PBEsol0 gives ordered Sc₀.₇₅In₀.₂₅N (space group C2/c) (remark: doubtful: it includes the strain energy of another functional's geometry) an E − E(C2/m order, 42% unlike pairs) of -0.414 meV per atom.